Calculated properties

* gas-phase reaction Si2H6 + H2O → SiH2(SiH3)(OH) + H2: CCSD(T)//PBE0-D3(BJ) reaction enthalpy at 298 K -63.7 kJ/mol
* gas-phase ligand-exchange reaction PtCl2(CO)2 + Zn(C2H5)2 → Pt(C2H5)Cl(CO)2 + Zn(C2H5)Cl: PW6B95-D3(BJ)//ωB97X-D3(BJ) (remark: not checked against measurements) reaction enthalpy at 298 K -110.0 kJ/mol
* the gas-phase addition RuOF4 + BH3 → RuH(BH2O)F4: ωB97M-V//ωB97X-D3(BJ) (ωB97X-V for some structures) (remark: not checked against measurements; spin-contaminated; a species has a lower, rearranged form) reaction enthalpy at 298 K -165.3 kJ/mol, Gibbs energy of reaction at 100 °C and 1 bar -137.8 kJ/mol, Gibbs energy of reaction at 200 °C and 1 bar -129.6 kJ/mol, Gibbs energy of reaction at 300 °C and 1 bar -121.4 kJ/mol, Gibbs energy of reaction at 400 °C and 1 bar -113.4 kJ/mol
* the gas-phase reaction Ti(NHMe)(NMe2)3 → TiH(NMe2)3 + HN=CH2: r2SCAN-D4//PBE0-D3(BJ) (remark: not checked against measurements) reaction enthalpy at 298 K 207.1 kJ/mol
* the gas-phase reaction Hf(CH3)2Cp2 + cyclo[NHSiH2NHSiH2] → Hf(NHSiH2NHSiH2CH3)(CH3)Cp2, second reactant: a molecular model of a silazane ring of two Si; surface modeled: silicon nitride: r2SCAN-D4//ωB97X-D3(BJ) (remark: not checked against measurements; a structure keeps a stray imaginary mode) reaction enthalpy at 298 K -155.2 kJ/mol
* the gas-phase abstraction RuCl4 + SiH3 → RuCl3 + SiH3Cl: PBE0-D3(BJ)//ωB97X-D3(BJ) (remark: the same calculation in ωB97M-V missed its lab check on transition metals' reaction enthalpies; a ground state's spin is unsure) reaction enthalpy at 298 K -208.8 kJ/mol
* gas-phase reaction SiCl3(CH2CH2CH3) + Si(OH)(OSiH3)3 → Si(OSiH3)3(OSiCl2(CH2CH2CH3)) + HCl, second reactant: a molecular model of a lone silanol; surface modeled: silica: ωB97M-V//ωB97X-D3(BJ) (remark: not checked against measurements) reaction enthalpy at 298 K -45.2 kJ/mol, Gibbs energy of reaction at 100 °C and 1 bar -19.3 kJ/mol, Gibbs energy of reaction at 200 °C and 1 bar -12.0 kJ/mol, Gibbs energy of reaction at 300 °C and 1 bar -4.7 kJ/mol, Gibbs energy of reaction at 400 °C and 1 bar 2.6 kJ/mol
* gas-phase reaction SiCl3(CH2CH2CH3) + Si(CH3)(OSiH3)3 → SiCl2(CH3)(CH2CH2CH3) + SiCl(OSiH3)3, second reactant: a molecular model of a methyl; surface modeled: a low-k organosilicate: CCSD(T)//ωB97X-D3(BJ) (remark: not checked against measurements) reaction enthalpy at 298 K -8.2 kJ/mol
* gas-phase reaction HfCpCl3 + SiH(NH2)3 → HfHCpCl2 + SiCl(NH2)3, second reactant: a molecular model of a hydride on nitride; surface modeled: silicon nitride: PW6B95-D3(BJ)//ωB97X-D3(BJ) (remark: not checked against measurements) reaction enthalpy at 298 K 76.7 kJ/mol
* gas-phase reaction MeCpH → cyclo[C(CH2)CH2CHCHCH] + H, MeCpH: 1-methylcyclopentadiene: r2SCAN-D4//PBE0-D3(BJ) (remark: not checked against measurements) reaction enthalpy at 298 K 313.7 kJ/mol
* the gas-phase reaction La(NMe2)3 → LaH(NMe2)2 + MeN=CH2: ωB97M-V//PBE0-D3(BJ) (remark: not checked against measurements) reaction enthalpy at 298 K 185.8 kJ/mol, Gibbs energy of reaction at 298 K and 1 bar 133 kJ/mol, Gibbs energy of reaction at 500 K and 1 bar 94 kJ/mol, Gibbs energy of reaction at 700 K and 1 bar 55 kJ/mol
* homogeneous gas reaction in which RhCl(PF3) oxidatively adds SiH2Cl2 to afford RhH(SiHCl2)Cl(PF3): PBE0-D3(BJ)//ωB97X-D3(BJ) (remark: the same calculation in ωB97M-V missed its lab check on transition metals' reaction enthalpies) reaction enthalpy at 298 K -193.5 kJ/mol